DFT results

Formula & Space group & Case & Functional & Remark & Result \\
\hline
tetragonal Al₃PAs₂ & I4/mmm & - & HSE06 hybrid DFT & - & electronic density of states near the Fermi level (within about 0.2 eV) 0.310 states/eV per atom \\
monoclinic Zn₂Hg₂Se₃Te & Pm & - & r2SCAN meta-GGA & doubtful: the gap is so narrow that the bands may be inverted & electron band mass 0.03 m0 \\
α′-InAg₃ & - & uniaxial strain ∥ [111]: +1% & WC & doubtful: the k-mesh, or the interpolation on it, may be too coarse & energy relative to the unstrained structure 0.180 meV atom⁻¹; uniaxial tensile stress (negative in compression) 0.649 GPa \\
tetragonal ordered Sr₀.₅Ca₀.₅O & P4/mmm & under 6 GPa pressure & PET-OMAD-S (machine-learned potential) & without LO-TO splitting & highest Γ-point phonon frequency 396 1/cm \\
HfFe2Pd9 & P-3m1 & - & HSE06 hybrid DFT & not the ground state & atomic volume 15.0 Å³ per atom \\
tetragonal Ga₂ZnSiP₄ & I4̄2m & - & MACE-MPA-0+D3(BJ) (machine-learned potential) & without LO-TO splitting & highest Γ-point phonon frequency 447 1/cm \\
orthorhombic AlGa₂ScN₄ & Amm2 & +1.5% axial strain along [100] at fixed cross-section & r2SCAN meta-GGA & - & energy relative to the unstrained structure 2.500 meV atom⁻¹; uniaxial tensile stress (negative in compression) 4.745 GPa \\
trigonal Ag₂CaSe₂ & P3̄m1 & - & DFT (PBEsol) & - & Debye characteristic temperature from elastic data 234.8 K \\